First-principles data

Ta2GaC MAX phase(10-10) in P6_3/mmc, 8.0 Å thick film
functional: GGA-PBEsol
avg. NN distance r_NN: 2.279 angstrom
slab thickness between the outermost nuclei: 6.964 angstrom
min. internuclear distance: 2.120 angstrom

TaNbO5(100) in Pmn2_1, 9.6 Å thick film
functional: GGA-PBE
avg. NN distance r_NN: 1.880 angstrom
slab thickness between the outermost nuclei: 8.683 angstrom
min. internuclear distance: 1.787 angstrom

ZrTiGe2Si2 in C2, (100) surface, 6.6 Å film
functional: GGA-PBE
avg. NN distance r_NN: 2.596 angstrom
slab thickness between the outermost nuclei: 4.762 angstrom
min. internuclear distance: 2.491 angstrom

ZrSnS4, 2D sheet
functional: LDA
avg. NN distance r_NN: 2.533 angstrom
out-of-plane distance between the outermost atoms: 2.921 angstrom
lattice parameter a: 3.606 angstrom
b: 6.336 angstrom
mean nearest-neighbour (NN) distance of sulfur for a coordination number of 3: 2.555 angstrom

ZnSn3O4 in I4mm, 2D sheet, 3 layers thick
functional: r²SCAN+D3(BJ)
avg. NN distance r_NN: 2.073 angstrom
out-of-plane distance between the outermost atoms: 11.60 angstrom
mean interlayer d-spacing: 4.640 angstrom

CuSn4(110) in Ccce, 11.4 Å thick film
functional: GGA-PBE
avg. NN distance r_NN: 2.701 angstrom
slab thickness between the outermost nuclei: 10.35 angstrom
min. internuclear distance: 2.666 angstrom

1T'-TaTe2 in C2/m, sheet, 2 layers
functional: r²SCAN+D3(BJ)
avg. NN distance r_NN: 2.738 angstrom
out-of-plane distance between the outermost atoms: 10.80 angstrom
mean interlayer d-spacing: 6.781 angstrom

TaNbS4 in Cm, sheet, 2 layers
functional: PBE+D3(BJ)
avg. NN distance r_NN: 2.462 angstrom
out-of-plane distance between the outermost atoms: 9.124 angstrom
mean interlayer d-spacing: 5.956 angstrom